First-principles data

Q: What does r2SCAN with HSE06 band edges give for O vacancy in Ba3(BO3)As (space group P63/mmc) (remark: further charges may be stable)?
A: The (+2/+1) CTL above the VBM is 0.14 eV, the (+2/+1) CTL below the CBM is 2.15 eV, the (+1/0) CTL above the VBM is 0.83 eV and the donor ionization energy (+1/0) is 1.46 eV.

Task: estimate the r2SCAN with HSE06 band edges result for antimony substituting for tin in AsP$_{3}$Sn$_{2}$Zn$_{2}$ (space group C2).
Answer: (+1/0) CTL above the VBM 1.10 eV and donor ionization energy (+1/0) 0.29 eV

Task: estimate the DFT-HSE06 result for interstitial palladium in Li$_{2}$O$_{2}$Pd (space group Immm).
Answer: (-1/-2) CTL above the VBM 2.89 eV and (-1/-2) CTL below the CBM 0.31 eV

Task: estimate the DFT-HSE06 result for aluminum substituting for zinc in BaO$_{7}$Si$_{2}$Zn$_{2}$ (space group Cmcm) (remark: further charges may be stable).
Answer: (+1/0) CTL above the VBM 5.20 eV and donor ionization energy (+1/0) 0.07 eV

Task: estimate the DFT-HSE06 result for a phosphorus vacancy in Ga$_{2}$PSb (space group I$\bar{4}$2d).
Answer: (+1/-1) CTL above the VBM 0.54 eV, (+1/-1) CTL below the CBM 1.06 eV, (-1/-2) CTL above the VBM 1.56 eV, (-1/-2) CTL below the CBM 0.04 eV, (-2/-3) CTL above the VBM 1.60 eV and (-2/-3) CTL below the CBM 0.00 eV

Q: What does r2SCAN with HSE06 band edges give for F on O's site in Li3SbO4 (space group P2/c) (site 4g at 0.26 0.14 0.02)?
A: The (+1/-1) CTL above the VBM is 3.96 eV and the (+1/-1) CTL below the CBM is 1.19 eV.

Q: What does DD-RSH-CAM give for interstitial oxygen in Bi$_{2}$O$_{6}$Se (space group Ccce) (remark: further charges may be stable)?
A: The (+2/+1) CTL above the VBM is 0.69 eV, the (+2/+1) CTL below the CBM is 3.64 eV, the (+1/0) CTL above the VBM is 1.25 eV, the donor ionization energy (+1/0) is 3.08 eV, the (0/-2) CTL above the VBM is 2.61 eV and the (0/-2) CTL below the CBM is 1.73 eV.

Q: What does r2SCAN+rVV10 with HSE06 band edges give for nickel substituting for lithium in chalcopyrite AlLiTe$_{2}$ (remark: further charges may be stable)?
A: The (+1/0) CTL above the VBM is 0.91 eV, the donor ionization energy (+1/0) is 2.17 eV, the acceptor ionization energy (0/-1) is 2.30 eV and the (0/-1) CTL below the CBM is 0.78 eV.

Task: estimate the DD-RSH-CAM result for antisite niobium on the aluminum sublattice in monoclinic AlNbO$_{4}$.
Answer: (+2/+1) CTL above the VBM 4.30 eV, (+2/+1) CTL below the CBM 1.93 eV, (+1/0) CTL above the VBM 4.70 eV, donor ionization energy (+1/0) 1.53 eV, acceptor ionization energy (0/-1) 5.11 eV and (0/-1) CTL below the CBM 1.12 eV

Task: estimate the PBE0 result for the yttrium-nitrogen pair (Y$_{\mathrm{Ge}}$–N$_{\mathrm{O}}$) in hexagonal GeO$_{2}$ (remark: N_O–Y_Ge can rearrange into a lower defect; the host may rearrange around N_O–Y_Ge(+1)).
Answer: (+1/0) CTL above the VBM 3.40 eV

Q: What does DFT-r2SCAN give for the vacancy-niobium pair (V$_{\mathrm{O}}$–Nb$_{\mathrm{Zr}}$) in monoclinic O$_{2}$Zr (space group P2$_{1}$/c)?
A: The (+3/+2) CTL above the VBM is 2.41 eV, the (+2/+1) CTL above the VBM is 2.89 eV, the (+1/0) CTL above the VBM is 3.26 eV, the acceptor ionization energy (0/-1) is 3.83 eV, the (-1/-2) CTL above the VBM is 4.28 eV and the (-2/-3) CTL above the VBM is 4.41 eV.

Task: estimate the DFT-HSE06 result for C on O's site next to a vacancy of O in monoclinic HfO2 (space group P21/c) (remark: C_O–v_O(+6) may not be converged).
Answer: (+6/+4) CTL above the VBM 2.35 eV and (+6/+4) CTL below the CBM 3.33 eV